Simulation summary

We ran MACE-MPA-0 (machine-learned potential) on α-niobium dioxide (shear strain of +3.6% between the [001] and [110] directions) and found that its energy relative to the unstrained cell is 3.514 meV/atom and its shear stress is 2.567 GPa.